First-principles data

Crystal  Symmetry  System  Theory  Remark  Result
FeF$_{3}$(s)  R-3c  etch reaction FeF3(s) + 3 HCl(g) → FeCl3(g) + 3 HF(g)  HSE06-D3(BJ)//r2SCAN+rVV10  only r2SCAN+rVV10 has a lab check's verdict  energy of the overall reaction per atom removed 1.53 eV
α-aluminum oxide  R$\bar{3}$c, no. 167  silicon–zinc defect pair (SiAl–ZnAl), charge -1, spin 1/2, about C1 symmetry, nucleus: O with 1 Si at 1.74 Å and 3 Al at 1.88 to 2.09 Å, 1.74 Å from the atom with the most spin  DD-PBE0 on HSE06 geometries  this charge is never the stable one  isotropic ¹⁷O hyperfine constant A$_{iso}$ -97.4 MHz; axial component of the ¹⁷O hyperfine tensor, (A∥ − A$_{iso}$)/2 -7.80 MHz; local spin population from Voronoi analysis 0.052 electrons
polar o-phase (Pca21) Hf$_{0.5}$Zr$_{0.5}$O$_{2}$(001) with RuAl(110) top and bottom contacts shorted together  -  10 cation planes thick, ordered alloy, CsCl-type RuAl strained to fit the film, abrupt single-domain model, polarization counted from cubic fluorite  TASK on r2SCAN+rVV10 geometries  the same calculation in r2SCAN+rVV10 missed its lab check; includes any change in the interface's bonding  n-type SBH difference between polarization states (away from minus toward the electrode) -0.05 eV
monoclinic zirconium dioxide  -  gold dopant on a zirconium site (AuZr), charge 0, spin 1/2, about C1 symmetry, nucleus: O with 1 Au at 1.98 Å and 2 Zr at 2.11 to 2.16 Å, 2.78 Å from the atom with the most spin  r2SCAN on HSE06 geometries  this charge is never the stable one; in a test radical the isotropic part was over 25% off the all-electron value  isotropic ¹⁷O hyperfine constant A$_{iso}$ -6.14 MHz; axial component of the ¹⁷O hyperfine tensor, (A∥ − A$_{iso}$)/2 -3.68 MHz
substitutional Co on the Mo site with an adjacent H adatom in freestanding single-layer 2H-MoS$_{2}$  -  -  HSE06  such sites, shapes and spins missed their lab check  overall spin moment when the charge is +1 1 Bohr magnetons; d$_{NN}$(Co–S), q = +1 2.18 Å; q$_{Bader}$(Co), charge state +1 0.64 e; d$_{NN}$(H–S), q = +1 1.35 Å; height of the H atom above the outermost atomic plane (q = +1) 1.17 Å; q$_{Bader}$(H), charge state +1 0.03 e
vapor-phase ligand metathesis of IrCl3 with SiH2I2 giving IrCl2I and SiH2ClI  -  -  ωB97X-D3(BJ)  -  reacting Ir-Cl bond length in reactant 1 2.18 Å; MBO(Ir–Cl) for the reacting bond in the first reactant 1.14; Ir partial charge in the first reactant (Hirshfeld scheme) 0.28 e; d(Si–I) of the reacting bond in the second reactant 2.41 Å; Mayer bond order of the second reactant's reacting silicon–iodine bond 1.18; Hirshfeld charge on Si in the second reactant 0.24 e
CC(O)O/Pt(111)  -  -  rev-vdW-DF2  this method missed its lab check  formation energy E$_{f}$ with respect to gaseous CH$_{4}$, H$_{2}$O and H$_{2}$ 3.96 eV
amorphous AlOF  -  ligand transfer F* + Zn(C2H5)2 → C2H5* + ZnF(C2H5), which hands C2H5 to a top Al atom (originally bonded to 4 F and 2 O), 1.39 nm² cell  RPBE//r2SCAN+rVV10  not checked against measurements; one site of one small amorphous model; the starting site has a lower form  E$_{ads}$ before reaction (negative = bound) 0.57 eV; final-state energy before desorption, relative to the separated reactants 1.62 eV; energy of the separated products relative to the separated reactants, in the most stable surface configuration found 1.45 eV
cubic boron nitride (BN)  F$\bar{4}$3m, no. 216  carbon–sulfur defect pair (CN–SN), charge +1, spin 1/2, about Cs symmetry, nucleus: C with 4 B at 1.57 to 1.70 Å, part of the defect and with the most spin  PBEsol on HSE06 geometries  -  ¹³C isotropic hyperfine parameter a$_{iso}$ 13.1 MHz; axial component b of the carbon-13 hyperfine tensor (A∥ = a + 2b) 30.6 MHz; local spin population from Voronoi analysis 0.262 electrons
Ta2C  P-3m1  dissolved Re, rich limits set by the pure elements or spontaneous vacancies, ignoring other compounds  RPBE on r2SCAN geometries  the same calculation in r2SCAN missed its lab check; this route is in doubt  equilibrium E$_{a}$ for Ta-vacancy-assisted diffusion from the ground-state site, Ta-rich 8.70 eV; equilibrium activation energy for diffusion by the Ta vacancy mechanism, relative to its most stable site (C-rich limit) 7.71 eV
acetic acid adsorbed on AlN(0001), with OH on three in four of the top Al atoms and H2O on the rest  -  coverage 1.00 per nm², intact  HSE06-D3//r2SCAN+rVV10  not checked against measurements; the slab has an unscreened polarization field; the surface is metastable, as it has a lower form; at best metastable, as a reacted form is lower in r2SCAN+rVV10  adsorption energy (negative if bound) -0.89 eV
Zn2SnO4 (P4122) with Ti on 25% of the Sn sites (3.1×10²¹ cm⁻³)  -  periodic array of neutral dopants, at the undoped r2SCAN lattice, no spin-orbit coupling  r2SCAN  not checked against measurements  centroid of the lowest Ti d-derived conduction-band level above the VBM 3.55 eV; onset of the lowest Ti d-derived states in the conduction band above the valence band maximum 3.24 eV; top of the lowest Ti d level in the conduction band above the valence band edge 3.97 eV; percent occupancy of the lowest Ti d resonant level in the conduction band 0.0 %; Ti site-projected fraction of the lowest Ti d-like CB state 81 %